Computed values

Crystal	Symmetry	Theory	net magnetic moment μ [μ_B/atom]
Ce3HfO8	Pm-3m, no. 221	DFT (r2SCAN)	0.00